{"formula": "Ca2Au15Sb2", "sg": "R-3m", "xc": "r2SCAN meta-GGA", "mean interband ε2 from 800 to 2500 nm": 48}
{"formula": "Sc5Al2As", "sg": "I4/mcm", "xc": "r2SCAN meta-GGA", "mean interband ε2 from 800 to 2500 nm": 34}